Calculated properties

| formula | system | method | remark | result |
|---|---|---|---|---|
| otherwise H-covered Si(001) with a (2×1) reconstruction | reaction H2O(g) → OH* + H* (dissociative adsorption) at the two atoms of one dimer (bare Si and bare Si), 2.36 nm² cell | transition-state theory on HSE06-D3(BJ)//r2SCAN+rVV10 | r2SCAN+rVV10 missed its lab check on barriers | decadic logarithm of the rate per available site in 1/s, from the gas phase over the barrier, at 1 Torr and 800 °C 4.7; decadic logarithm of the rate per available site in 1/s, from the gas phase over the barrier, at 1 Torr and 1000 °C 4.4; log10 of the rate constant in s⁻¹ from the adsorbed state at 400 °C 11.3; log10 of the rate constant in s⁻¹ from the adsorbed state at 600 °C 11.6; log10 of the rate constant in s⁻¹ from the adsorbed state at 800 °C 11.8; log10 of the rate constant in s⁻¹ from the adsorbed state at 1000 °C 11.9 |
| otherwise H-covered Si(001)-2×1, with one C atom just under the site | reaction Si2H6(g) → SiH3* + SiH3* (dissociative adsorption) at the two atoms of one dimer (bare Si and bare Si), 2.36 nm² cell | transition-state theory on HSE06-D3(BJ)//r2SCAN+rVV10 with a ωB97M-V cluster correction | r2SCAN+rVV10 missed its lab check on barriers; a lower path may exist | decadic logarithm of the rate per available site in 1/s, from the gas phase over the barrier, at 1 Torr and 400 °C 0.9; decadic logarithm of the rate per available site in 1/s, from the gas phase over the barrier, at 1 Torr and 600 °C 1.2; decadic logarithm of the rate per available site in 1/s, from the gas phase over the barrier, at 1 Torr and 800 °C 1.5; decadic logarithm of the rate per available site in 1/s, from the gas phase over the barrier, at 1 Torr and 1000 °C 1.7; log10 of the rate constant in s⁻¹ from the adsorbed state at 400 °C 7.5; log10 of the rate constant in s⁻¹ from the adsorbed state at 600 °C 8.6 |
| clean Si(001)-2×1, with one Ge atom in the nearest like top site that isn't bonded to the site | reaction SiH3CH3(g) → SiH2CH3* + H* (dissociative adsorption) at the two atoms of one dimer (bare Si and bare Si), 2.36 nm² cell | transition-state theory on rev-vdW-DF2//r2SCAN+rVV10 | r2SCAN+rVV10 missed its lab check on barriers | decadic logarithm of the rate per available site in 1/s, from the gas phase over the barrier, at 1 Torr and 400 °C 2.7; decadic logarithm of the rate per available site in 1/s, from the gas phase over the barrier, at 1 Torr and 600 °C 2.6; decadic logarithm of the rate per available site in 1/s, from the gas phase over the barrier, at 1 Torr and 800 °C 2.5; decadic logarithm of the rate per available site in 1/s, from the gas phase over the barrier, at 1 Torr and 1000 °C 2.5; log10 of the rate constant in s⁻¹ from the adsorbed state at 400 °C 9.4; log10 of the rate constant in s⁻¹ from the adsorbed state at 600 °C 10.1 |
| Cl-covered Ge(111) | reaction GeH2(g) + Cl* → GeH2Cl* (insertion in a surface bond) at a surface Ge atom, 1.25 nm² cell | transition-state theory on r2SCAN+rVV10 | not checked against measurements; other bonds change too; the saddle may be that of another motion | decadic logarithm of the rate per available site in 1/s, from the gas phase over the barrier, at 1 Torr and 500 °C 4.3; log10 of the rate constant in s⁻¹ from the adsorbed state at 300 °C 9.6; log10 of the rate constant in s⁻¹ from the adsorbed state at 400 °C 10.0; log10 of the rate constant in s⁻¹ from the adsorbed state at 500 °C 10.4 |
| alpha-cristobalite SiO₂ (101) surface, single silanol coverage 4.9 /nm² | reaction O-Si(nPr)Cl2* + H → O-SiCl2* + C3H8 (ligand's removal by a hydrogen atom; following O-H* + Si(nPr)Cl3 → O-Si(nPr)Cl2* + HCl; the grafted Si is bonded to one O of the surface), 1.63 nm² cell | transition-state theory on r2SCAN+rVV10 | not checked against measurements | decadic logarithm of the rate per available site in 1/s, from the gas phase over the barrier, at 1 Torr and 100 °C -8.5; decadic logarithm of the rate per available site in 1/s, from the gas phase over the barrier, at 1 Torr and 200 °C -5.5; decadic logarithm of the rate per available site in 1/s, from the gas phase over the barrier, at 1 Torr and 300 °C -3.6; decadic logarithm of the rate per available site in 1/s, from the gas phase over the barrier, at 1 Torr and 400 °C -2.3 |
| beta-Si₃N₄ (0001) surface, 6.0 NH₂/nm² + 6.0 NH/nm² | reaction N-Hf(NH2)(NMe2)2* + NH3 → N-Hf(NH2)2(NMe2)* + HNMe2 (co-reactant's ligand exchange; following N-H* + Hf(NMe2)4 → N-Hf(NMe2)3* + HNMe2 and then N-Hf(NMe2)3* + NH3 → N-Hf(NH2)(NMe2)2* + HNMe2; the grafted Hf is bonded to one NH and one NH2 of the surface), 1.50 nm² cell | transition-state theory on rev-vdW-DF2//r2SCAN+rVV10 | r2SCAN+rVV10 missed its lab check on barriers; the products lie above the transition state | decadic logarithm of the rate per available site in 1/s, from the gas phase over the barrier, at 1 Torr and 100 °C -0.2; decadic logarithm of the rate per available site in 1/s, from the gas phase over the barrier, at 1 Torr and 200 °C 0.3; decadic logarithm of the rate per available site in 1/s, from the gas phase over the barrier, at 1 Torr and 300 °C 0.7; decadic logarithm of the rate per available site in 1/s, from the gas phase over the barrier, at 1 Torr and 400 °C 0.9; log10 of the rate constant in s⁻¹ from the adsorbed state at 100 °C 4.8; log10 of the rate constant in s⁻¹ from the adsorbed state at 200 °C 6.6 |
| clean 2×1 surface of pseudomorphic Si₀.₇₅Ge₀.₂₅(001) with the Si in-plane lattice parameter (in-plane strain −1.0%) | reaction GeH4(g) → GeH3* + H* (dissociative adsorption) at the two atoms of one dimer (bare Ge and bare Ge), 2.36 nm² cell | transition-state theory on HSE06-D3(BJ)//r2SCAN+rVV10 | r2SCAN+rVV10 missed its lab check on barriers; one random arrangement of the alloy | decadic logarithm of the rate per available site in 1/s, from the gas phase over the barrier, at 1 Torr and 400 °C 1.3; decadic logarithm of the rate per available site in 1/s, from the gas phase over the barrier, at 1 Torr and 600 °C 1.8; decadic logarithm of the rate per available site in 1/s, from the gas phase over the barrier, at 1 Torr and 800 °C 2.1; decadic logarithm of the rate per available site in 1/s, from the gas phase over the barrier, at 1 Torr and 1000 °C 2.4; log10 of the rate constant in s⁻¹ from the adsorbed state at 400 °C 7.1; log10 of the rate constant in s⁻¹ from the adsorbed state at 600 °C 8.3 |
| hydroxylated m-HfO₂(-111) (2.3 terminal OH nm⁻², 2.3 bridging OH nm⁻²) | reaction O-Hf(C5H5)(NMe2)2* + O3 → O-Hf(C5H5)(NMe2)(NMeCH2-OOOH)* (oxidant's insertion; following O-H* + HfCp(NMe2)3 → O-Hf(C5H5)(NMe2)2* + HNMe2; the grafted Hf is bonded to two O of the surface), 1.31 nm² cell | transition-state theory on rev-vdW-DF2//r2SCAN+rVV10 | not checked against measurements; a barrierless path may exist; a higher saddle may lie on the way; its electronic state is in doubt; one determinant describes ozone poorly | decadic logarithm of the rate per available site in 1/s, from the gas phase over the barrier, at 1 Torr and 200 °C 3.8; decadic logarithm of the rate per available site in 1/s, from the gas phase over the barrier, at 1 Torr and 300 °C 3.6; decadic logarithm of the rate per available site in 1/s, from the gas phase over the barrier, at 1 Torr and 400 °C 3.5 |